Calculated properties

Crystal  Case  Theory  Remark  Result
OH-terminated amorphous HfO2 (6.7 OH nm⁻²)  reaction HfCl4 → HfCl3* + Cl* at a full inhibitor layer of butyl(dimethylamino)dimethylsilane (bound by SiMe2(nBu)(NMe2) + H* → SiC6H15* + C2H7N; 2.5 per nm²), 1.19 nm² cell, gas at 10 Pa  transition-state theory on HSE06-D3(BJ)//r2SCAN+rVV10  not checked against measurements; from a constrained structure, not a true saddle; one patch of a glass that a learned potential made; the top may be a constrained point on the way into the layer; the top of the way in, as none of the reaction's own was located; with estimated vibrations  Arrhenius activation energy of the reaction from the adsorbed state (250 °C) 1.13 eV; log10 of the rate constant of the reaction from the adsorbed state in s⁻¹ (250 °C) 0.0; log10 of the reaction probability per collision (250 °C) -11.4
clean Cu(111) surface  reaction HfCp(NMe2)3 → C11H22HfN3* + H* (by C-H scission; HfCp(NMe2)3 = (cyclopentadienyl)tris(dimethylamido)hafnium) at a full inhibitor layer of thiophene (bound by thiophene → C4H3S* + ½ H2; 4.7 per nm²), less one molecule per cell,, 1.48 nm² cell  r2SCAN+rVV10  -  Bader charge of the reacting Cu atom at the transition state 0.06 e; Bader charge of the reacting C atom at the transition state 0.56 e; Bader charge of the reacting H atom at the transition state -0.23 e